{"compound": "GaAlN₂", "space_group": "P4/mmm", "system": "-3% [001] uniaxial strain, lateral dimensions fixed", "method": "DFT (LDA)", "energy difference ΔE with respect to the unstrained lattice [meV/atom]": 11.61, "uniaxial tensile stress (negative in compression) [GPa]": -15.26}
{"compound": "SnHgSe2", "space_group": "R-3m", "method": "DFT-r2SCAN", "computed VBM–CBM gap [eV]": 0.00}